DFT results

Compound  Space group  Case  Theory  Result
AlInGa2P3Sb  Pm  -  r2SCAN  density 4.355 g/cm³; mean distance to the nearest neighbour 2.430 Å; lattice constant a 7.030 Å; lattice constant b 4.055 Å; lattice constant c 13.47 Å; β of the conventional cell 99.97 °
Sn8As6SeS  Immm  -  optB88-vdW  density of states within about 0.4 eV of the Fermi level 0.443 states/eV per atom
Pb5Sn3S2Se4Te2  I4/mmm  -  PET-MAD-S 1.6 (machine-learned potential)  highest zone-centre vibration of the computed cell 207.8 cm⁻¹
BaPtZnIn  R3m  (11-20) surface, 9.0 Å film  vdW-DF3-opt2  work function 3.4 eV
Ir3Sc4  R-3m  lanthanum substitutional on scandium (La_Sc) (7-fold site), 1/16 substitution  r2SCAN+SOC  density of states within about 0.4 eV of the Fermi level 0.464 states/eV per atom
Al4Fe5Si  P4/mmm  -  SevenNet-0 (machine-learned potential)  lowest optical phonon at the zone centre (negative if imaginary) 65.87 cm⁻¹
Cs4HF3  Pm-3m  neutral missing hydrogen atom (v_H), 32 atoms per supercell  HSE06  computed widest gap near the Fermi level 2.559 eV; computed gap between filled and empty levels 0.775 eV; net spin moment of the cell 1 μB; largest spin moment on one atom 0.025 μB
Pd8AuSn2  Immm  -  PBEsol  energy of formation -0.4 eV per atom
BeAs2  C2/c  phosphorus substitutional on arsenic (P_As) (site 2 of 5), 1/16 substitution  SevenNet-0 (machine-learned potential)  substitution energy -0.2 eV
Pd5AuIn3  P63/mcm  neutral Au vacancy, 36-atom cell  r2SCAN+SOC  density of states within about 0.4 eV of the Fermi level 0.342 states/eV per atom
Cr3Si4  I4/mmm  (110) surface, film thickness 10.7 Å  r2SCAN  surface energy 1.9 J/m²
ReMoS3Te  Pm  2D slab, 3-layer-thick film  vdW-DF2  computed band gap 0.0 eV